Calculated properties

Y5Rh2Te in I4/mcm; DFT-r2SCAN; electron occupation of the 5p subshell per tellurium atom: 4.5; Te 5p-band center vs. EF (occupied states): -4.42 eV
La2Nb2Ge2N in I4/mmm; DFT-r2SCAN; electron occupation of the 4s subshell per germanium atom: 1.3; Ge 4s-band center vs. EF (occupied states): -8.54 eV; electron occupation of the 4p subshell per germanium atom: 2.9; Ge 4p-band center vs. EF (occupied states): -2.36 eV; electron occupation of the 2p subshell per nitrogen atom: 4.0; N 2p-band center vs. EF (occupied states): -5.02 eV
CrCoRuAl in F-43m; DFT-r2SCAN; electron occupation of the 3p subshell per aluminum atom: 2.3; normalized first moment of the occupied Al 3p projected density of states about the VBM: -3.56 eV
CaMg2Au2In2 in #166; DFT-r2SCAN; electron occupation of the 5d subshell per gold atom: 9.7; Au 5d-band center vs. EF (occupied states): -5.14 eV; electron occupation of the 5s subshell per indium atom: 1.6; In 5s-band center vs. EF (occupied states): -5.77 eV; electron occupation of the 5p subshell per indium atom: 3.0; In 5p-band center vs. EF (occupied states): -2.51 eV
SrRh2GeAs in #107; DFT-r2SCAN; electron occupation of the 4d subshell per rhodium atom: 8.4; Rh 4d-band center vs. EF (occupied states): -3.19 eV; electron occupation of the 4s subshell per germanium atom: 1.5; Ge 4s-band center vs. EF (occupied states): -9.31 eV; electron occupation of the 4p subshell per germanium atom: 2.9; Ge 4p-band center vs. EF (occupied states): -3.82 eV
MnPt5Sb in #123; DFT-r2SCAN; electron occupation of the 3d subshell per manganese atom: 5.4; Mn 3d-band center vs. EF (occupied states): -2.85 eV; electron occupation of the 5d subshell per platinum atom: 9.1; Pt 5d-band center vs. EF (occupied states): -3.29 eV; electron occupation of the 5s subshell per antimony atom: 1.6; Sb 5s-band center vs. EF (occupied states): -10.48 eV
SnRuIrO6 in P42nm; DFT-r2SCAN; electron occupation of the 5s subshell per tin atom: 0.7; normalized first moment of the occupied Sn 5s projected density of states about the VBM: -7.85 eV; electron occupation of the 5p subshell per tin atom: 0.8; normalized first moment of the occupied Sn 5p projected density of states about the VBM: -6.07 eV; electron occupation of the 4d subshell per ruthenium atom: 5.9; normalized first moment of the occupied Ru 4d projected density of states about the VBM: -3.45 eV
Ag4CdGe2S7 in #9; DFT-r2SCAN; electron occupation of the 4p subshell per germanium atom: 2.2; electron occupation of the 3p subshell per sulfur atom: 4.8; normalized first moment of the occupied S 3p projected density of states about the VBM: -3.08 eV
LiPaVO5 in #15; DFT-r2SCAN; electron occupation of the 6d subshell per protactinium atom: 1.6; normalized first moment of the occupied Pa 6d projected density of states about the VBM: -5.92 eV; electron occupation of the 5f subshell per protactinium atom: 1.5; normalized first moment of the occupied Pa 5f projected density of states about the VBM: -4.64 eV; electron occupation of the 3d subshell per vanadium atom: 3.0; normalized first moment of the occupied V 3d projected density of states about the VBM: -4.75 eV
C10H18N2O7 in Pc; r2SCAN+rVV10; electron occupation of the 2p subshell per nitrogen atom: 3.1; normalized first moment of the occupied N 2p projected density of states about the VBM: -6.74 eV
PbBiFeTiO6 in #44; r2SCAN+U; electron occupation of the 2p subshell per oxygen atom: 5.0; normalized first moment of the occupied O 2p projected density of states about the VBM: -2.94 eV
K2BaPbF6 in #14; DFT-r2SCAN; electron occupation of the 6p subshell per lead atom: 0.7; normalized first moment of the occupied Pb 6p projected density of states about the VBM: -3.12 eV; electron occupation of the 2p subshell per fluorine atom: 5.8; normalized first moment of the occupied F 2p projected density of states about the VBM: -2.37 eV